Simulation summary

At the r2SCAN level, Na<sub>2</sub>CdSiS<sub>4</sub> in I-4, #82 shows an optical permittivity ε<sub>opt</sub> of 3.98, a frequency of the softest optical mode at the Brillouin-zone center of 72 cm-1, a frequency of the highest optical mode at the Γ point (LO–TO splitting included) of 553 cm-1 and an average frequency ω<sub>avg</sub> of the polar lattice vibrations of 135 cm-1.